Ge (Fd$\bar{3}$m), iron interstitial at the 90° Shockley partial, Burgers vector 1/6⟨112⟩, line along ⟨110⟩, glide plane (111), core structure: glide set, with the double-period reconstruction, one defect per 16.1 Å of line | r2SCAN | shortest interatomic distance from Fe in the bulk crystal (charge state +1): 2.51 Å | net charge on the iron atom from Löwdin population analysis, for the bulk defect with total charge +1: 0.82 e | Hirshfeld-projected atomic moment of iron in the bulk for defect charge +1: 2.67 μB